DFT results

We ran PBEsol on InSe (#58) and found that its cell volume per atom is 25.5 Å³/atom.
When LaAlO3 (I4/mcm) (+2% uniaxial strain along [001]) is calculated with PBE, the computed minimum direct energy gap is 3.490 eV. As measured, unstrained LaAlO3 (perovskite, R-3c) has a band gap of 5.6 eV.